DFT-PBEsol run on K9Te3H2F (P-3m1) finished: calculated density = 2.874 g/cm3, mean nearest-neighbor separation = 2.837 Å, unit-cell parameter a = 7.438 Å, lattice parameter c = 9.111 Å, mean interatomic distance between fluorine and its 6 nearest neighbouring atoms = 2.601 Å, mean interatomic distance between hydrogen and its 6 nearest neighbouring atoms = 2.644 Å